Al<sub>17</sub>O<sub>21</sub>N<sub>3</sub> (P1, no. 1) by r2SCAN with spin–orbit coupling → electronic band gap at the r2SCAN+SOC level 4.98 eV